{"compound": "clean Cu(110) surface after uptake of 2.8 Cl atoms/nm²", "system": "removal of one surface atom as Cu(g), surface unit cell of 0.72 nm²", "method": "r²SCAN+rVV10", "remark": "not checked against measurements; an upper bound", "energy cost of removal at the easiest site found, with any ligands abstracted from the surface [eV]": 4.51}
{"compound": "Si(100)-(2×1), with one H on each dimer atom, after replacing 3.4 H per nm² by Cl", "system": "removal of one surface atom as SiCl(g), 1.18 nm² cell", "method": "RPBE//r²SCAN+rVV10", "remark": "not checked against measurements; an upper bound", "energy cost of removal at the easiest site found, with any ligands abstracted from the surface [eV]": 5.22}
{"compound": "initially bare Si0.5Ge0.5(100), with buckled dimers (p(2×2)), after adsorbing 13.1 F per nm²", "system": "removal of one surface atom as GeF(g), surface unit cell of 1.23 nm²", "method": "RPBE//r²SCAN+rVV10", "remark": "not checked against measurements; a rebuilt layer, which a real surface needn't reach; an upper bound; one random arrangement of the alloy", "energy cost of removal at the easiest site found, with any ligands abstracted from the surface [eV]": 3.00}
{"compound": "clean Al(110) surface after uptake of 26.7 O atoms/nm²", "system": "removal of one surface atom as Al(g), surface unit cell of 0.90 nm²", "method": "RPBE//r²SCAN+rVV10", "remark": "not checked against measurements; a rebuilt layer, which a real surface needn't reach; an upper bound", "energy cost of removal at the easiest site found, with any ligands abstracted from the surface [eV]": 4.86}
{"compound": "structurally rearranged fluorine-bearing amorphous HfO2 that has adsorbed 6.7 HF molecules per square nanometer", "system": "removal of one surface atom as HfF4(g), surface unit cell of 1.20 nm²", "method": "HSE06//r²SCAN+rVV10", "remark": "not checked against measurements; a rebuilt layer, which a real surface needn't reach; an upper bound; one patch of a glass that a learned potential made", "energy cost of removal at the easiest site found, with any ligands abstracted from the surface [eV]": 2.15}